Crystal & Space group & System & Theory & Remark & Result \\
\hline
pair of neutral Ne and Pt atoms in vacuum & - & lowest-energy electronic state found & scalar-relativistic r2SCAN & - & energy of the highest occupied orbital at an internuclear distance of 2 Å -5.11 eV; energy of the highest occupied orbital at an internuclear distance of 2.2 Å -5.14 eV; energy of the highest occupied orbital at an internuclear distance of 2.4 Å -5.18 eV; energy of the highest occupied orbital at an internuclear distance of 2.6 Å -5.22 eV; energy of the highest occupied orbital at an internuclear distance of 2.8 Å -5.25 eV \\
hafnium mononitride & Fm$\bar{3}$m, no. 225 & Ti impurity, chemical potentials bounded by the elemental phases or spontaneous vacancy formation, competing compounds not considered & DFT-r2SCAN & this method missed its lab check & activation energy for Hf-vacancy-mediated diffusion at equilibrium under Hf-rich conditions, referenced to the most stable site 5.00 eV; Q (V_Hf mechanism, equilibrium, N-rich, from the most stable site) 4.12 eV \\
C2* decomposition to 2 C* over CoAl(110) with mixed Al–Co termination & - & - & rev-vdW-DF2 & this method missed its lab check; the program warned about an electronic state; the saddle has no imaginary mode on a rigid slab; the surface itself rearranges & E$_{TS}$ − E$_{IS}$, with the adsorbed reactant as initial state 1.18 eV \\
melt-quenched amorphous InGaZnO$_{4}$ (quench rate 3 K/ps) & - & O atom (neighbours Ga at 1.84 Å (which has 4 O), Zn at 1.99 Å (4 O), Zn at 2.05 Å (4 O), Zn at 2.10 Å (4 O)), undefected host, quenched structure no. 3 & DFT-r2SCAN & not checked against measurements; a learned potential made the glass & O 1s BE shift (initial state only) vs. mean O BE of the defect-free film 0.35 eV \\
hydrogenated amorphous silicon carbonitride (SiCN:H) with 21% H (modelled as Si46N32C26H28) & - & one H2 molecule, at one cell's bottleneck, in a ring of 6 Si, 3 C and 3 N atoms, centred 1.46 Å from the nearest atom of the undisturbed glass, closest contact H to H 1.81 Å & r2SCAN on r2SCAN+rVV10 geometries & not checked against measurements; the glass is a bond-switching model; for the intact gas, which may also react with the glass & activation energy for permeation, from the gas phase to the top of the easiest path through the glass 1.65 eV; migration barrier from the lowest-energy site to the highest saddle point on the most favorable path through the glass 1.64 eV \\
reaction Ni(EtCp)* + O* → Ni* + cyclo[C(CH2CH3)(O)CHCHCHCH]* on Ni(111) & - & - & harmonic transition-state theory on rev-vdW-DF2 & this method missed its lab check on barriers; close to its periodic image, so may depend on the cell's size; DFT didn't follow the whole path & common logarithm of the rate constant of the forward reaction in s⁻¹ per site, at 200 °C and unit coverages -7.7; common logarithm of the rate constant of the forward reaction in s⁻¹ per site, at 300 °C and unit coverages -4.2; common logarithm of the rate constant of the forward reaction in s⁻¹ per site, at 400 °C and unit coverages -1.8; log10 of the reverse reaction rate per site in s⁻¹ at unit coverages and 300 °C 7.6 \\
NiCl$_{2}$ (10$\bar{1}$4) & - & reaction Ni(CH3)* + Cl* + CH4(g) → Ni(CH3)2* + HCl(g) at a top Ni atom (originally bonded to 5 Cl), surface unit cell of 1.44 nm² & r2SCAN+rVV10 & not checked against measurements; another spin state is close in energy; includes a rearrangement of the surface & ligand-uptake reaction energy 2.01 eV \\
the gas-phase reaction BHF2 → BF2 + H & - & - & a collision-limit estimate on r2SCAN-D4//PBE0-D3(BJ) & not checked against measurements & log10 of the upper-bound first-order rate constant (s⁻¹) in the high-pressure limit at 200 °C -30.9; log10 of the upper-bound first-order rate constant (s⁻¹) in the high-pressure limit at 300 °C -22.6; log10 of the upper-bound first-order rate constant (s⁻¹) in the high-pressure limit at 400 °C -16.7 \\
a-InGaZnO (In:Ga:Zn = 1:3:2) & - & In atom (bonded to 6 O; 3.90 Å from the defect) at interstitial H (charge +1; as a hydroxyl; nearest metals Ga at 2.4 Å, Ga at 2.5 Å, Ga at 2.5 Å, Ga at 2.7 Å and In at 3.2 Å) & DFT-r2SCAN & not checked against measurements; a learned potential made the glass; without the cell's charged background, about 0.2 eV higher per unit of positive charge; with the core hole its sign may differ & In 1s BE shift (initial state only) vs. mean In BE of the defect-free film 0.73 eV; initial-state ΔBE(In 1s) vs. the same atom without the defect 0.10 eV \\
MoH2Cp2 adsorbed on Mo(111) & - & - & r2SCAN+rVV10//rev-vdW-DF2 & the same calculation in rev-vdW-DF2 missed its lab check on binding energies; some starts fell apart, so it may be short-lived & harmonic Gibbs free energy of adsorption at 10 Pa and 200 °C -2.90 eV; harmonic Gibbs free energy of adsorption at 10 Pa and 300 °C -2.61 eV; harmonic Gibbs free energy of adsorption at 10 Pa and 400 °C -2.33 eV \\
perovskite CaTiO$_{3}$ supercell of 8 formula units with 1 Ca removed and 2 H added interstitially & - & lowest-energy configuration found, zero stress, space group P1, pseudocubic axes with a ≤ b ≤ c & DFT-PBEsol & the same calculation in PBEsol on the r2SCAN+rVV10 structure missed its lab check & high-frequency dielectric constant along a 5.85; high-frequency relative permittivity ε$_{∞}$ in the b direction 6.00; ε^∞_cc 5.65 \\
dried a-SiO$_{2}$ with strained, exposed Si sites and 1.4 free OH/nm² & - & reaction SiCl4 → SiCl3* + Cl* (opening one of the surface's Si-O bonds), 1.45 nm² surface unit cell & r2SCAN+rVV10 & this method missed its lab check on barriers; one patch of a glass that a learned potential made; the slab has a lower form & reaction barrier from the adsorbed state 0.65 eV; transition-state energy referenced to the reactants at infinite separation 0.09 eV \\
amorphous In-Zn oxide (In:Zn = 1:5) & - & O atom (bonded to 1 In and 3 Zn; 2.98 Å from the defect) at an O vacancy (charge +2; the missing O was bonded to 4 Zn; nearest metals Zn at 1.9 Å, Zn at 2.0 Å, Zn at 2.1 Å, Zn at 2.5 Å and Zn at 2.9 Å) & LAK on r2SCAN geometries & such values missed their lab check; a learned potential made the glass & C_Q (e²qQ/h) of ¹⁷O -1.80 MHz \\
N in place of one Nb atom 2.2 Å below the Nb(110) surface & - & N relaxes off the site & r2SCAN+rVV10 on rescaled rev-vdW-DF2 geometries & the same calculation in rev-vdW-DF2 missed its lab check on pure metals; metastable, as a structure with a displaced host atom lies over 1 eV lower & substitution energy E$_{sub}$ with NH$_{3}$ gas minus 3/2 H$_{2}$ as the N reservoir and solid Nb as the Nb reservoir 0.92 eV; impurity segregation energy, E(this site) − E(same site type 4.6 Å deep) 0.22 eV \\
neutral aqueous hydrolysis of the Si–N linkage in a Si(OSiH$_{3}$)$_{2}$(NH$_{2}$)-NHSiH$_{3}$ cluster representing silicon oxynitride & - & in pure water, 3 extra waters treated explicitly, associative pathway other than the most favorable one found & ωB97M-V/SMD//B3LYP-D4 & this method missed its lab check; ωB97M-V's Si-N barriers are far below those from measured etch rates & ΔG‡(25 °C, largest rise from reactants or any earlier minimum) 88.5 kJ/mol \\
short-circuited Mo(110)/Pca2_1-Hf$_{0.5}$Zr$_{0.5}$O$_{2}$(001)/Mo(110) heterostructure & - & 8 cation planes thick, ordered alloy, bcc Mo strained to fit the film, abrupt single-domain model, polarization counted from cubic fluorite, with 1/2 O removed and 1/2 N added for each outermost cation at its top interface, at the top electrode & LDA on r2SCAN+rVV10 geometries & the same calculation in r2SCAN+rVV10 missed its lab check; includes any change in the interface's bonding & ΔΦ$_{B}$ for electrons (P away from electrode − P toward electrode) 0.14 eV \\